Crystal  System  Method  F_restoring on TiCl at t = 13.32 fs [eV/Å]  F_restoring on TiCl at t = 24.46 fs [eV/Å]  F_restoring on TiCl at t = 39.51 fs [eV/Å]  F_restoring on TiCl at t = 59.11 fs [eV/Å]  F_restoring on TiCl at t = 84.37 fs [eV/Å]  F_restoring on TiCl at t = 118.05 fs [eV/Å]
(100)-oriented TiN with 2.8 × 10¹⁴ chlorine atoms/cm² added to its bare surface  recoil ejection of TiCl from the surface, kick along the outward normal to the group TiCl as a whole, which has 5 Ti-N bonds to the surface and whose Ti lies 2.31 Å below the highest atom, 0.71 nm² cell at 0 K, one trajectory after a recoil of 8.573 eV  r2SCAN molecular dynamics  3.04  4.19  3.83  2.55  1.48  0.76